Simulation summary

compound  space group  case  method  remark  result
I6Rb2Re  Fm-3m  -  r2SCAN meta-GGA  not the ground state  volume per atom 42 A^3/atom
NNb3  Pnma  -  HSE06 hybrid DFT  -  computed bandgap 0.0 eV
HgSe2Te  C2/m  neutral Te antisite on the Hg site (Te_Hg), vs. pure elements, 36 atoms/cell  PET-OMat-S+D3(BJ) (machine-learned potential)  -  defect formation energy 0.8 eV
MgOZr3  Pm-3m  N-for-O substitution (N_O), 1 in every 8 substituted  HSE06 hybrid DFT  -  computed ε(lowest unoccupied) − ε(highest occupied) 0.000 eV
GaAl2N3  I-4m2  (100) surface, 9.4 Å film  HISS  -  E_vac − E_VBM 6.9 eV
Co2Pd3Ni3  Cm  Pt substituting for Pd (next to 2 Co, 5 Ni and 5 Pd), 1 in 9  r2SCAN+rVV10  -  average DOS within approximately ±0.4 eV of the Fermi level 0.988 states/eV per atom; spin polarization P close to the Fermi level -70.76 %; net spin magnetization integrated over the cell 21.89 Bohr magnetons; maximum local spin moment 2.163 Bohr magnetons
ZnMoO4  C2/c  -  vdW-DF2  -  conduction-band effective mass 4.24 m0
AlPd8  I4/mmm  -  MACE-MPA-0 (machine-learned potential)  -  Voigt–Reuss–Hill shear modulus 45.70 GPa; aggregate Young's modulus Y (VRH) 124.6 GPa; elastic stiffness constant C11 236.4 GPa; elastic stiffness constant C12 88.35 GPa; elastic stiffness constant C13 136.8 GPa; elastic stiffness constant C33 174.3 GPa